Simulation summary

## tetragonal HgCs₂SBr₆ (I4/mmm)
r2SCAN+rVV10 results
energy offset between the first and second valence bands: 0.55 eV

## tetragonal TcCs₃H₈ (I4̄2m)
r²SCAN results
energy offset between the first and second valence bands: 2.30 eV

## tetragonal Ca₂Rb₃I₂Cl₅ (I4/mmm)
r2SCAN+rVV10 results
energy offset between the first and second valence bands: 0.00 eV

## Sc4Ti3O12 (P-1)
r²SCAN results
energy offset between the first and second valence bands: 0.01 eV

## SeF4 (P212121)
r2SCAN+rVV10 results
energy offset between the first and second valence bands: 0.20 eV

## monoclinic In₂Rb₂Sb₂O (C2/m)
r2SCAN+rVV10 results
energy offset between the first and second valence bands: 0.04 eV

## monoclinic BiNaCl₄ (C2/c)
r2SCAN+rVV10 results
energy offset between the first and second valence bands: 0.00 eV

## Ba2PdThO6 (Fm-3m)
r²SCAN results
energy offset between the first and second valence bands: 0.00 eV

## tetragonal AlBe₂LiS₄ (I4̄2m)
r²SCAN results
energy offset between the first and second valence bands: 0.00 eV

## Na2BaS2 (P-3m1)
r2SCAN+rVV10 results
energy offset between the first and second valence bands: 0.00 eV

## Mg3HgSe4 (P-43m)
r2SCAN+rVV10 results
energy offset between the first and second valence bands: 0.00 eV

## NaIF6 (R-3)
r²SCAN results
energy offset between the first and second valence bands: 2.35 eV